{"formula": "Mn3Te8V", "case": "gallium substituting for manganese in a sheet, site fraction 1/9", "xc": "optB88-vdW", "near-Fermi-level density of states (DOS, window half-width ≈ 0.4 eV) [states/eV per atom]": 0.528, "near-EF spin polarization [%]": 33.20, "largest local spin magnetic moment μ_spin [μB]": 3.150}
{"formula": "AgPt4(001)", "sg": "C2/m", "case": "thickness t = 12.0 Å", "xc": "PBEsol", "work function [eV]": 5.8}
{"formula": "FeMn3", "case": "(0001) surface slab, ~12 Å thick ({0001} of the parent hexagonal lattice), outermost Fe replaced by Ni", "xc": "HISS", "near-Fermi-level density of states (DOS, window half-width ≈ 0.2 eV) [states/eV per atom]": 0.586}
{"formula": "ZrTiGe", "sg": "I4/mmm", "xc": "BEEF-vdW", "near-Fermi-level density of states (DOS, window half-width ≈ 0.2 eV) [states/eV per atom]": 0.987}